DFT results

* ZrSiO4 (space group I41/amd), Be on Si's site, with the pure elements as reservoirs: HSE06 hybrid DFT (remark: not checked against measurements) formation energy with the Fermi level at midgap 2.89 eV, q minimizing the formation energy E_f(q) at EF = Eg/2 above the VBM -2 e, ΔEf(q = +2) with the Fermi energy at the VBM 5.12 eV, ΔEf(q = +1) with the Fermi energy at the VBM 5.31 eV, ΔEf(q = 0) with the Fermi energy at the VBM 6.48 eV, ΔEf(q = -1) with the Fermi energy at the VBM 7.77 eV
* AlGa7As8 (space group F-43m), substitutional sodium on the gallium site (NaGa), ordered alloy, 24g, 4 As first neighbours averaging 2.46 Å, elemental-reservoir limit with zero chemical potential offsets: r2SCAN with HSE06 band edges (remark: a lower state may be missing; not checked against measurements) formation energy with the Fermi level at midgap 2.08 eV, q minimizing the formation energy E_f(q) at EF = Eg/2 above the VBM -2 e
* Si2CN4 (space group Aea2), Ti on C's site, with the pure elements as reservoirs: HSE06 hybrid DFT (remark: a hybrid suits this metal reservoir poorly; not checked against measurements) formation energy with the Fermi level at midgap -0.04 eV, q minimizing the formation energy E_f(q) at EF = Eg/2 above the VBM 0.00 e, ΔEf(q = +2) with the Fermi energy at the VBM -1.65 eV, ΔEf(q = +1) with the Fermi energy at the VBM -1.54 eV, ΔEf(q = 0) with the Fermi energy at the VBM -0.04 eV, ΔEf(q = -2) with the Fermi energy at the VBM 8.56 eV